| crystal | space group | case | theory | remark | result |
|---|---|---|---|---|---|
| CaCO3 (calcium carbonate) | P-1 | neutral carbon self-interstitial (C_i), 30-atom supercell, referenced to the pure elements | HSE06 | doubtful: it includes the strain energy of another functional's geometry | formation energy E_f 4.3 eV |
| Mo6GaSi | Pm-3 | - | N12 | - | DOS near E_F (about ±0.4 eV) 0.486 states/eV per atom |
| Cr2Co3Ni3 | Pmmm | iron replacing nickel (FeNi) (next to 6 Co, 4 Cr and 2 Ni), 1/12 substitution | GGA-PBEsol | doubtful | DOS near E_F (about ±0.4 eV) 1.153 states/eV per atom; spin polarisation in the vicinity of the Fermi level 61.77 %; total spin moment per cell 3.098 μ_B; maximum site-projected spin moment 1.768 μ_B |
| AuCu6Sn5 | Pm | germanium replacing tin (GeSn) (site 4 of 5), 1/10 substitution | r²SCAN | - | ΔE_sub 0.4 eV |